[DD-RSH-CAM] HfZrO4 [P-1], germanium atom occupying a hafnium lattice site, an ordered alloy: lowest stable net charge = -2 e
[r2SCAN+rVV10 with HSE06 band edges] molybdenite (MoS2) [P6_3/mmc], ruthenium interstitial (remark: a lower state may be missing; a charge may not be stable; a further charge may be stable): lowest stable net charge = -2 e